Simulation summary

In₂MgGeN₄ in I4̄2m | DFT (r2SCAN) | Debye temperature derived from elastic moduli 482.1 K
CaSnS2 in P4/mmm | vdW-DF-cx | Debye temperature derived from elastic moduli 337.0 K
Li₃TaSe₄ (lithium tantalum selenide) in I4̄2m | DFT-PBEsol | Debye temperature derived from elastic moduli 152.4 K
Pd-Au-In compound Pd₆Au₅In in P2/m, cell parameters taken from Pd₆Au₅Ag | DFT (r2SCAN) | Debye temperature derived from elastic moduli 211.1 K
Ca2ZnO3 in Immm | DFT (r2SCAN) | Debye temperature derived from elastic moduli 433.1 K
Au2GaGe2 in Cmc21, on the lattice of Au2GaSn2 | DFT-PBEsol | Debye temperature derived from elastic moduli 170.7 K
Y₄SeTe₅ in C2/m, cell parameters taken from Y₄STe₅ | DFT (r2SCAN) | Debye temperature derived from elastic moduli 207.0 K
MgAt2 in I-42d | hybrid DFT (HSE06) | Debye temperature derived from elastic moduli 69.75 K
Na-Cd-Pb compound Na₂CdPb in Cmcm | DFT-PBEsol | Debye temperature derived from elastic moduli 149.6 K
PdGe₂ (palladium germanide) in Cmce | DFT (r2SCAN) | Debye temperature derived from elastic moduli 263.5 K
Rh-Pt compound RhPt₅ in Cmmm | HSEsol | Debye temperature derived from elastic moduli 188.4 K
Ga₂BP₂As in I4̄m2 | DFT-PBEsol | Debye temperature derived from elastic moduli 466.6 K | harmonic mean of the directional hole effective masses 0.203 m_e
V-Rh-Pd compound VRhPd₆ in P4/mmm | DFT (r2SCAN) | Debye temperature derived from elastic moduli 353.5 K
B1 PbTe | DFT-PBEsol | Debye temperature derived from elastic moduli 185.8 K; vs experiment: Debye temperature 125 K (cubic, single crystal)
HfPbO₄ (hafnium lead oxide) in Cmmm | hybrid DFT (HSE06) | Debye temperature derived from elastic moduli 419.6 K
V-Co compound V₂Co₃ in Cmcm | DFT (r2SCAN) | Debye temperature derived from elastic moduli 430.5 K
Ta-Pd-Ni compound TaPd₂Ni in I4/mmm | hybrid DFT (HSE06) | Debye temperature derived from elastic moduli 378.2 K
BaSbH in P1 | DFT-PBEsol | Debye temperature derived from elastic moduli 193.4 K
CsRb₃Gd₄O₈ (cesium rubidium gadolinium oxide) in R3̄m | DFT (r2SCAN) | Debye temperature derived from elastic moduli 333.4 K
La4WAs2Te in P2/m | DFT-PBEsol | Debye temperature derived from elastic moduli 219.1 K
Zr2HgAl in P4/mmm | DFT (LDA) | Debye temperature derived from elastic moduli 314.8 K
Au-Ni-In compound AuNi₄In in Cmmm | DFT (r2SCAN) | Debye temperature derived from elastic moduli 296.8 K
YAl₃O₆ (yttrium aluminum oxide) in R3̄ | DFT-PBEsol | Debye temperature derived from elastic moduli 753.1 K
RhBaO₆Br in P312 | DFT-PBEsol | Debye temperature derived from elastic moduli 382.2 K
SrVO3 in P21/m | DFT (r2SCAN) | Debye temperature derived from elastic moduli 429.1 K
B₂AsSb in R3m | DFT (r2SCAN) | Debye temperature derived from elastic moduli 563.5 K
SnSc₄AsTe₂ in P2/m | hybrid DFT (HSE06) | Debye temperature derived from elastic moduli 328.3 K
W2Ru5Pt in Amm2 | DFT-PBEsol | Debye temperature derived from elastic moduli 483.4 K
Sr-Au-In compound Sr₄AuIn₃ in Pmm2 | DFT-PBEsol (remark: doubtful: it relaxed to a cell whose proportions differ from the given one's by over 8%) | Debye temperature derived from elastic moduli 169.1 K
Ag5Ni3 in P2/m | DFT-PBEsol | Debye temperature derived from elastic moduli 278.9 K
Zn₂Cd₃STe₄ in Cm | hybrid DFT (HSE06) | Debye temperature derived from elastic moduli 197.5 K
K2PtC6N6 in P-31m | DFT-PBEsol | Debye temperature derived from elastic moduli 191.6 K